Simulation summary

trigonal TlAlMo2O8 (space group P-3m1, #164), neutral v_Mo center, 36-atom cell
functional: evGW0@r2SCAN
theoretical largest Eg near the Fermi energy: 3.516 eV
theoretical energy gap between occupied and unoccupied states: 3.516 eV